(101) surface of α-cristobalite SiO$_2$ with 4.9 Q³ silanols per nm², reaction O-AlEt(OH)* + H2O → O-Al(OH)2* + C2H6 (co-reactant's ligand exchange; following O-H* + AlEt3 → O-AlEt2* + C2H6 and then O-AlEt2* + H2O → O-AlEt(OH)* + C2H6; the grafted Al is bonded to one O and one OH of the surface), 1.63 nm² surface cell by transition-state theory on HSE06-D3(BJ)//r2SCAN+rVV10 (remark: r2SCAN+rVV10 missed its lab check on barriers) → log10 of the rate of crossing the barrier in s⁻¹ (from the gas at 1 Torr, per free site, 200 °C) -1.3, log10 of the rate of crossing the barrier in s⁻¹ (from the gas at 1 Torr, per free site, 300 °C) -0.7, log10 of the rate of crossing the barrier in s⁻¹ (from the gas at 1 Torr, per free site, 400 °C) -0.3, log10 of the rate constant of crossing the barrier in s⁻¹ (from the adsorbed state, 100 °C) -4.8, log10 of the rate constant of crossing the barrier in s⁻¹ (from the adsorbed state, 200 °C) -1.1, log10 of the rate constant of crossing the barrier in s⁻¹ (from the adsorbed state, 300 °C) 1.3